Simulation summary

| compound | symmetry | functional | result |
|---|---|---|---|
| Li6O(PO4)Cl | F-43m | r2SCAN | compression modulus 66 GPa |
| HfNb$_{2}$Au$_{6}$ | R$\bar{3}$m | r2SCAN | mean Bader effective charge Q$_{B}$ of Hf 1.73 e; mean Bader effective charge Q$_{B}$ of Nb 1.13 e; mean Bader effective charge Q$_{B}$ of Au -0.67 e |
| BaCa2RhO5 | Immm | r2SCAN | mean Ba Bader volume 22.9 Å3; mean Ca Bader volume 11.7 Å3; mean Rh Bader volume 10.4 Å3; mean O Bader volume 13.4 Å3 |
| C$_{23}$H$_{40}$N$_{2}$O$_{5}$ | P1 | r2SCAN+rVV10 | occupation n_2p per N atom 3.8; occupied N 2p band center relative to the valence band maximum -4.78 eV |
| NaYGeCl$_{6}$ | P$\bar{3}$1c | r2SCAN with spin–orbit coupling | valence-band spin splitting Δ$_{v}$ 0.00 meV; VB spin-splitting coefficient α 0.00 eV Å; spin-orbit-induced spin splitting in the conduction band 0.00 meV; k-linear conduction-band spin-splitting coefficient 0.00 eV Å |
| Cs$_{3}$F$_{5}$ | Fdd2 | HSE06 | calculated smallest direct gap 2.52 eV |
| CaTi2O4-type MgCr$_{2}$O$_{4}$ | - | r2SCAN+U | hole mass along the a-axis 2.5 m_e; hole mass parallel to the c-axis 12 m_e; m*$_{h}$,b 39 m_e |
| Ni$_{3}$Pt$_{2}$Zn$_{4}$ | C2/m | r2SCAN | hyperbolic bandwidth 0.00 eV; mean imaginary part of the interband dielectric function from 800 to 2500 nm 40 |
| NaSr$_{2}$AcF$_{8}$ | Pmmm | HSE06 | calculated band gap E$_{g}$ 7.86 eV |
| Rb2PdSe16 | P-4b2 | r2SCAN with spin–orbit coupling | valence-band spin splitting Δ$_{v}$ 0.00 meV; spin-orbit-induced spin splitting in the conduction band 0.00 meV |
| AcMgGeBr | R$\bar{3}$m | r2SCAN+rVV10 | first-neighbor distance r(Mg–Ge) 2.76 Å; first-neighbor distance r(Ac–Ge) 3.13 Å; first-neighbor distance r(Ac–Br) 3.21 Å |
| Sc$_{2}$Cu$_{3}$Si | P6$_{3}$/mmc | r2SCAN | ρλ along the worst axis 20.8 ×10⁻¹⁶ Ω m² |